Simulation summary

Task: estimate the rigid-ion Morse (force field) result for the (10-11) surface of akimotoite (MgSiO3) in R-3 (7.8 Å film).
Answer: surface energy 1.70 J/m2

Q: What does PBE give for the (001) surface of AgReO4 in I41/a (11.6 Å film)?
A: The surface energy is 0.15 J/m2.

Q: What does MACE-MPA-0 (machine-learned potential) give for a VWCN(11-20) slab in R3m (7.5 Å thick film)?
A: The surface energy is 2.02 J/m2.

Task: estimate the PBE result for a VCoAg(100) slab in Imm2 (7.4 Å thick film) (remark: doubtful).
Answer: surface energy 1.81 J/m2